Computed values

Pb4Cd2SnTe7 (Cm), silver at the lead position (site 2 of 4), 1 out of 12 by DFT-PBEsol => substitution energy 1.05 eV
Ni4AgIn (F-43m), Pd substituting for Ag, 1 in 4 by r2SCAN+SOC (remark: not the ground state; doubtful) => substitution energy -0.68 eV
Zr5Ga3O (P6_3/mcm), lead at the zirconium position (17-fold site), 1 out of 20 by DFT (r2SCAN) => substitution energy 2.39 eV
CaHfN2 (R-3m), magnesium at the calcium position, 1 out of 16 by DFT-PBEsol => substitution energy 1.00 eV
ikunolite (Bi4S3) (R-3m), Se substituting for S (6-fold site), 1 in 12 by r2SCAN+D3(BJ) => substitution energy 0.19 eV
Fe2PtPdSi2 (P4mm), Zn substituting for Fe, 1 in 8 by hybrid DFT (HSE06) (remark: doubtful) => substitution energy 0.45 eV
SrSc2O4 (Cmcm), yttrium at the strontium position, 1 out of 6 by DFT (r2SCAN) => substitution energy -0.45 eV
Sc2Zr3N4 (P-3m1), indium at the scandium position, 1 out of 8 by MS-PBEl (remark: doubtful: it includes the strain energy of another functional's geometry) => substitution energy 5.63 eV
FrTlCl3 (Fm-3m), gallium at the thallium position (site 1 of 2), 1 out of 8 by DFT-PBEsol => substitution energy -1.44 eV
Cu3AsS4 (Pmn21), Ti substituting for As, 1 in 4 by DFT (r2SCAN) => substitution energy -3.75 eV
Ag2HgGeSSe3 (Cm), gallium at the germanium position, 1 out of 4 by r2SCAN+rVV10+SOC (remark: doubtful: it includes the strain energy of another functional's geometry) => substitution energy -0.53 eV
Li2ZnGeS4 (Pc), bismuth at the germanium position, 1 out of 4 by DFT (LDA) (remark: doubtful: it includes the strain energy of another functional's geometry) => substitution energy 1.85 eV
Ag2ClBr (I-42d), iodine at the chlorine position, 1 out of 8 by DFT (LDA) (remark: doubtful: it includes the strain energy of another functional's geometry) => substitution energy 0.14 eV
BaCF (C2/m), boron at the carbon position, 1 out of 8 by hybrid DFT (HSE06) => substitution energy 2.49 eV
In3Ga5Te4Se4 (Pm), iodine at the selenium position (site 4 of 4), 1 out of 8 by r2SCAN+D3(BJ)-ATM (remark: doubtful) => substitution energy 1.18 eV
Mg2CdZnO4 (Pm), Ag substituting for Cd (site 1 of 2), 1 in 4 by DFT (r2SCAN) => substitution energy 3.03 eV
hexagonal Mg3BN3, ruthenium at the magnesium position (4-fold site), 1 out of 18 by DFT-PBEsol => substitution energy 5.71 eV
Be2ZnTe3 (Cc), Ag substituting for Zn, 1 in 6 by hybrid DFT (HSE06) (remark: doubtful: it includes the strain energy of another functional's geometry) => substitution energy 1.79 eV
Sn2As2Te5 (P-3m1), Bi substituting for Te (next to 3 As), 1 in 20 by DFT (LDA) (remark: doubtful: it includes the strain energy of another functional's geometry) => substitution energy -0.11 eV
CuAu-ordered CuInS2, nickel at the indium position, 1 out of 8 by BEEF-vdW (remark: doubtful: it includes the strain energy of another functional's geometry) => substitution energy 1.16 eV
WPt2 (Immm), bismuth at the tungsten position, 1 out of 9 by PET-OMAD-S (machine-learned potential) => substitution energy 2.45 eV
Cs2Te3 (Immm), Sb substituting for Te (4-fold site), 1 in 21 by r2SCAN+rVV10 => substitution energy 0.49 eV
Ti3MoC3N (R3m), oxygen at the carbon position (site 1 of 3), 1 out of 12 by DFT-PBEsol => substitution energy -3.23 eV
SbTeBr (P3m1), sulfur at the tellurium position, 1 out of 9 by MS1 (remark: doubtful: it includes the strain energy of another functional's geometry) => substitution energy 0.02 eV